Calculated properties

| crystal | space group | case | theory | result | experiment |
|---|---|---|---|---|---|
| Ti2CCl2 MXene | - | - | vdW-DF3-opt2 | heat of formation -1.6 eV per atom | - |
| ZnGa2GeN4 | Pmn21 | (110) surface | r²SCAN+rVV10 | γ_surf 1.9 J/m2 | - |
| LuGaO3 | P6_3cm | - | r2SCAN meta-GGA | mass density 8.23 g cm⁻³; energy relative to the most stable decomposition products 12 meV per atom; cohesive energy per atom 6.13 eV per atom | LuGaO3 (phase not stated): density 8.8 g/cm³ |
| CsCdInF6 | Pnma | no spin | r2SCAN meta-GGA | heat of formation -2.8 eV per atom | - |
| Fe5SiB2 | I4/mcm | - | revTPSS | mass density 7.23 g cm⁻³; electronic density of states at the Fermi level N(E_F) 0.71 per eV per atom | - |
| Nb3Cu2 | I4/mmm | - | GGA-PBEsol | atomic volume 15 A^3/atom | - |
| In2SnTe4 | I-4 | - | r²SCAN+rVV10 | atomic volume 35 A^3/atom | - |
| ordered CdSe0.8S0.2 | Cmc2_1 | - | r²SCAN+rVV10 | mass density 5.46 g cm⁻³; energy relative to the most stable decomposition products 2 meV per atom; cohesive energy per atom 2.79 eV per atom | - |